Simulation summary

According to r²SCAN+rVV10, ramanite-(Cs) (CsB5O6(OH)4·2H2O) has a gap slope with pressure of 170 meV/GPa, a theoretical gap slope with log volume of -3.93 eV, a theoretical least direct gap slope with log volume of -3.93 eV and a hydrostatic bulk modulus of 23.1 GPa.